r2SCAN+SOC run on Ba3Au4Cu2 (C2/m) finished: density of states within about 0.2 eV of the Fermi level = 0.382 states/eV per atom
TASK run on TiBr₂ (titanium dibromide), substitutional vanadium impurity at the Ti site in a sheet, dopant: V, 25% (remark: doubtful: the cells may be in different spin or electronic states, so their differences needn't come from the stated change) finished: electron affinity = 3.51 eV